Calculated properties

r²SCAN run on TiNi₅Cu₂ (I4/mmm), +1.6% (001) biaxial strain, out-of-plane dimension fixed finished: average distance from each atom to its closest neighbor = 2.505 Å, distance from titanium to the closest atom in its first coordination shell = 2.521 Å, distance from titanium to the furthest atom in its first coordination sphere = 2.584 Å
HSE06 run on ordered PbZnS₁.₅Te₀.₅ (R3m), in the unit cell of Pb₂Cd₂S₃Te finished: average distance from each atom to its closest neighbor = 2.674 Å, mean distance d_avg of the 4 nearest atoms from the Zn site = 2.512 Å
r2SCAN+D3(BJ) run on orthorhombic SiSe2 (Ibam), +3% biaxial strain in the (001) plane, other dimensions held finished: average distance from each atom to its closest neighbor = 2.282 Å, distance from silicon to the closest atom in its first coordination shell = 2.282 Å, distance from silicon to the furthest atom in its first coordination sphere = 2.282 Å
rVV10 run on SiSe (Cm), on the lattice of SiTe finished: average distance from each atom to its closest neighbor = 2.363 Å, mean distance d_avg of the 2 nearest atoms from the Se site = 2.363 Å
HSE06 run on CsCrAs₂S₇ (C2), in the unit cell of CsCrP₂S₇ finished: average distance from each atom to its closest neighbor = 2.305 Å, mean distance d_avg of the 4 nearest atoms from the As site = 2.161 Å
HSE06 run on MgVO3 (Cmcm), +2.4% biaxial strain in the (100) plane, other dimensions held finished: average distance from each atom to its closest neighbor = 1.845 Å, distance from oxygen to the closest atom in its first coordination shell = 1.648 Å, distance from oxygen to the furthest atom in its first coordination sphere = 2.083 Å
r²SCAN run on ordered AlAs₀.₂₅Sb₀.₇₅ (Cm), in the unit cell of Al₄PSb₃ finished: average distance from each atom to its closest neighbor = 2.571 Å, mean distance d_avg of the 4 nearest atoms from the As site = 2.526 Å
r²SCAN run on magnesium gallate (Pnma), +3.38% [100]/[010] shear strain finished: average distance from each atom to its closest neighbor = 1.971 Å, distance from oxygen to the closest atom in its first coordination shell = 1.909 Å, distance from oxygen to the furthest atom in its first coordination sphere = 2.353 Å
r²SCAN run on Ni₅Si (C2/m), in the unit cell of Cu₅Si finished: average distance from each atom to its closest neighbor = 2.487 Å, mean distance d_avg of the 12 nearest atoms from the Ni site = 2.543 Å
PBEsol run on Nb2RuCu3 (P63/mmc), on the lattice of Nb2RuAl3 finished: average distance from each atom to its closest neighbor = 2.599 Å, mean distance d_avg of the 12 nearest atoms from the Cu site = 2.751 Å
r2SCAN+D3(BJ) run on Pd₃TiTeSe₇ (Cm), in the unit cell of Pt₃TiTeSe₇ finished: average distance from each atom to its closest neighbor = 2.497 Å, mean distance d_avg of the 6 nearest atoms from the Pd site = 2.547 Å
PBEsol run on Ba₂BiTaO₆ (R-3), uniaxial ε_[11-20] = -2.4%, ε⊥ = 0 (remark: doubtful: the cells may differ in a second way, such as a distortion that only some of them made, so their differences needn't come from the stated change) finished: average distance from each atom to its closest neighbor = 2.147 Å, distance from tantalum to the closest atom in its first coordination shell = 1.984 Å, distance from tantalum to the furthest atom in its first coordination sphere = 1.989 Å
r²SCAN run on CdPt₅Pd₂ (I4/mmm), +1.8% [001]/[100] shear strain finished: average distance from each atom to its closest neighbor = 2.751 Å, distance from palladium to the closest atom in its first coordination shell = 2.729 Å, distance from palladium to the furthest atom in its first coordination sphere = 2.841 Å
HSE06 run on ordered Ba₀.₅Ca₀.₅HfO₃ (Fm-3m), in the unit cell of BaSrHf₂O₆ finished: average distance from each atom to its closest neighbor = 2.246 Å, mean distance d_avg of the 12 nearest atoms from the Ca site = 2.933 Å
PBEsol run on Sr₂UCu₂S₅ (C2/m), +3% [001]/[010] shear strain finished: average distance from each atom to its closest neighbor = 2.452 Å, distance from strontium to the closest atom in its first coordination shell = 2.906 Å, distance from strontium to the furthest atom in its first coordination sphere = 3.596 Å
r2SCAN+D3(BJ) run on C₄H₁₀N₂S₄ (P2₁/c), at a pressure of 8 GPa finished: average distance from each atom to its closest neighbor = 1.213 Å, distance from hydrogen to the closest atom in its first coordination shell = 1.019 Å, distance from hydrogen to the furthest atom in its first coordination sphere = 1.084 Å
PBEsol run on Mn₂Ir₂Co₂GaSi (P-4m2), +1.5% (001) biaxial strain, out-of-plane dimension fixed finished: average distance from each atom to its closest neighbor = 2.525 Å, distance from manganese to the closest atom in its first coordination shell = 2.504 Å, distance from manganese to the furthest atom in its first coordination sphere = 2.588 Å
r²SCAN run on Ca₄Se₃ (R-3m), +1.5% (11-20) biaxial strain, out-of-plane dimension fixed finished: average distance from each atom to its closest neighbor = 2.977 Å, distance from selenium to the closest atom in its first coordination shell = 2.974 Å, distance from selenium to the furthest atom in its first coordination sphere = 3.002 Å
PBEsol run on ZnSbAs (P3m1), in the unit cell of HgSbAs finished: average distance from each atom to its closest neighbor = 2.831 Å, mean distance d_avg of the 6 nearest atoms from the Zn site = 2.987 Å
PBEsol run on Cu₃Te₆BrCl₂ (P1), in the unit cell of Au₃Te₆BrCl₂ finished: average distance from each atom to its closest neighbor = 2.525 Å, mean distance d_avg of the 4 nearest atoms from the Cu site = 2.557 Å
PBEsol run on Ca₂Co₂Cu (Immm), up-up-down spin configuration finished: average distance from each atom to its closest neighbor = 2.575 Å
HSE06 run on AgScSe₂ (P3m1), in the unit cell of AgAlSe₂ finished: average distance from each atom to its closest neighbor = 2.554 Å, mean distance d_avg of the 6 nearest atoms from the Sc site = 2.636 Å
r²SCAN run on MgPd₄O₈ (R-3m), +2.4% [11-20]/[1-100] shear strain finished: average distance from each atom to its closest neighbor = 1.995 Å, distance from magnesium to the closest atom in its first coordination shell = 1.922 Å, distance from magnesium to the furthest atom in its first coordination sphere = 2.258 Å
PBEsol run on Eu₂O₂Se (P-3m1), in the unit cell of Eu₂O₂S finished: average distance from each atom to its closest neighbor = 2.409 Å, mean distance d_avg of the 6 nearest atoms from the Se site = 2.927 Å